{"formula": "surface step NH2* + O* → NH* + OH* on the Al/Cu-terminated (001) surface of η2-CuAl, indexed with b < c < a", "xc": "rev-vdW-DF2", "d_TS(N-H), breaking bond [angstrom]": 1.31, "H-O bond length in the transition state (forming bond) [angstrom]": 1.22, "transition-state imaginary-mode wavenumber with immobile slab atoms, sign dropped [cm⁻¹]": 1014, "transition-state net Bader charge of the adsorbate [e]": -2.26, "ZPE correction to E_a,fwd [eV]": -0.14}
{"formula": "the reaction NH3* → NH2* + H* on Mo(110) precovered with 6.2 I per nm²", "case": "1.12 nm² cell", "xc": "rev-vdW-DF2", "d_TS(N-H), breaking bond [angstrom]": 1.36, "transition-state imaginary-mode wavenumber with immobile slab atoms, sign dropped [cm⁻¹]": 1367, "transition-state net Bader charge of the adsorbate [e]": -0.34, "ZPE correction to E_a,fwd [eV]": -0.18}
{"formula": "the reaction NH3* + I* → NH2* + HI* on Ni/Si-terminated NiSi(010) (axes b < a < c)", "xc": "rev-vdW-DF2", "d_TS(N-H), breaking bond [angstrom]": 2.40, "H-I bond length in the transition state (forming bond) [angstrom]": 1.65, "transition-state imaginary-mode wavenumber with immobile slab atoms, sign dropped [cm⁻¹]": 260, "transition-state net Bader charge of the adsorbate [e]": -0.65, "ZPE correction to E_a,fwd [eV]": -0.20}
{"formula": "reaction Hf(MeCp)2(NH3)* → Hf(MeCp)2(NH2)* + H* on Hf/N-terminated HfN(100)", "xc": "rev-vdW-DF2", "d_TS(N-H), breaking bond [angstrom]": 1.32, "transition-state imaginary-mode wavenumber with immobile slab atoms, sign dropped [cm⁻¹]": 1260, "transition-state net Bader charge of the adsorbate [e]": -0.15, "ZPE correction to E_a,fwd [eV]": -0.09}
{"formula": "*N2H4 → *NH2NH + *H on CO*-precovered Ru(0001), 9.8 CO* nm⁻²", "case": "supercell area of 1.02 nm²", "xc": "rev-vdW-DF2", "d_TS(N-H), breaking bond [angstrom]": 1.39, "transition-state imaginary-mode wavenumber with immobile slab atoms, sign dropped [cm⁻¹]": 1188, "transition-state net Bader charge of the adsorbate [e]": 0.13, "ZPE correction to E_a,fwd [eV]": -0.20}
{"formula": "NH_ads + O_ads -> OH_ads + N_ads on Ti5Si3(0001) (mixed Si/Ti-terminated)", "xc": "rev-vdW-DF2", "remark": "the program warned about an electronic state; a much lower path may exist", "d_TS(N-H), breaking bond [angstrom]": 1.41, "H-O bond length in the transition state (forming bond) [angstrom]": 1.16, "transition-state imaginary-mode wavenumber with immobile slab atoms, sign dropped [cm⁻¹]": 1079, "transition-state net Bader charge of the adsorbate [e]": -2.50, "ZPE correction to E_a,fwd [eV]": -0.10}
{"formula": "elementary step CH2NH* → CH2N* + H* at the Co/Si-terminated (110) surface of CoSi2", "xc": "rev-vdW-DF2", "d_TS(N-H), breaking bond [angstrom]": 1.54, "transition-state imaginary-mode wavenumber with immobile slab atoms, sign dropped [cm⁻¹]": 834, "transition-state net Bader charge of the adsorbate [e]": -1.17, "ZPE correction to E_a,fwd [eV]": -0.19}